DFT results

Mg2CdZnTe4 in I-42m, +1% biaxial strain in the (001) plane by PET-MAD-S 1.6+D3(BJ) (machine-learned potential) => average volume per atom 32.3 Å^3/atom